Simulation summary

Formula; Symmetry; Theory; Formation energy [eV/atom]
Pt2ZnAl; P21; r2SCAN+rVV10; -0.80
Hf2RuPb; P4/nmm; r²SCAN; -0.34
Li3Ga2C3; P-3m1; r2SCAN+rVV10; -0.15
Sc8C5F3; P-4m2; PBEsol; -1.44